{"compound": "Zn0.42Sn0.37In0.21O1.475 glass", "method": "r²SCAN+rVV10", "remark": "a learned potential made the glass", "constant-volume specific heat (harmonic approximation, 100 K) [J g⁻¹ K⁻¹]": 0.183, "constant-volume specific heat (harmonic approximation, 150 K) [J g⁻¹ K⁻¹]": 0.265, "constant-volume specific heat (harmonic approximation, 200 K) [J g⁻¹ K⁻¹]": 0.327, "constant-volume specific heat (harmonic approximation, 250 K) [J g⁻¹ K⁻¹]": 0.373, "constant-volume specific heat (harmonic approximation, 300 K) [J g⁻¹ K⁻¹]": 0.406, "constant-volume specific heat (harmonic approximation, 400 K) [J g⁻¹ K⁻¹]": 0.447}
{"compound": "amorphous Ta2O5", "system": "Yb on Ta's site, mean over sites", "method": "hybrid DFT (HSE06)", "remark": "this method missed its lab check; a learned potential made the glass", "vertical (Franck–Condon) -1 → -2 transition level above the VBM [eV]": 3.20, "vertical charge transition level below the CBM, charge -1 to -2 [eV]": 1.69, "vertical (Franck–Condon) -3 → -2 transition level above the VBM [eV]": 4.14, "vertical charge transition level below the CBM, charge -3 to -2 [eV]": 0.74}
{"compound": "Hf0.8Si0.15Al0.05O1.975 glass", "method": "DFT (r2SCAN)", "remark": "a learned potential made the glass", "ε(0)": 15.504}
{"compound": "C0.58H0.42 glass (mass density 1.477 g cm⁻³)", "method": "r²SCAN+rVV10", "remark": "a learned potential made the glass; this method failed its lab check; its conductivities tend to be low", "Allen-Feldman thermal conductivity at room temperature [W m-1 K-1]": 0.668, "thermal diffusivity κ/(ρc) at room temperature [mm²/s]": 0.415}